Compound & Space group & Method & Result \\
\hline
Mg3Hf5N8 & R-3m & r²SCAN & density 9.95 g/cm³; signed distance to the hull of all other phases (positive above) 20 meV per atom; cohesive energy Ec 6.44 eV atom⁻¹; density of states at the Fermi level 0.13 per eV per atom \\
ordered Hf0.5Ti0.5N & P4/mmm & Ziman's formula (on r2SCAN's electron-phonon coupling, with PBEsol's spin-orbit correction) & temperature coefficient of the phonon-limited resistivity at 300 K (r2SCAN, with any spin-orbit correction) 0.392 % per K \\
GdZnPO & R-3m & Boltzmann equation in r2SCAN & ratio of κL in the most conductive direction to that in the least conductive at 300 K (Boltzmann transport, r²SCAN) 1.97; mean relative phonon linewidth at 300 K (r2SCAN) 1.8 % \\
ordered Sr0.25Ca0.75Sb & P-62m & r2SCAN, with independent particles & imaginary part of the film's refractive index at 365 nm 1.53; optical constant n of the film at a wavelength of 365 nm 2.93 \\